When Cr on B's site in cubic BAs [F-43m] (in its lowest form at each charge) is calculated with r2SCAN meta-GGA (remark: not checked against measurements), the isotropic principal value of the elastic dipole (positive if it expands the crystal) (charge +1, Fermi level at the valence band top) is 13.7 eV.
We ran DFT (PBEsol) on Pt on Ta's site in rock-salt TaC [Fm-3m] (remark: not checked against measurements) and found that its isotropic principal value of the elastic dipole (positive if it expands the crystal) is 1.8 eV.
We ran DD-r2SCAN on Sn replacing Zn in zinc blende ZnTe (in its lowest form at each charge) (remark: not checked against measurements) and found that its isotropic principal value of the elastic dipole (positive if it expands the crystal) (charge +1, Fermi level at the valence band top) is 8.2 eV.
When substitutional Rh in Pt [Fm-3m] is calculated with DFT (PBEsol) (remark: this method missed its lab check), the isotropic principal value of the elastic dipole (positive if it expands the crystal) is -2.7 eV.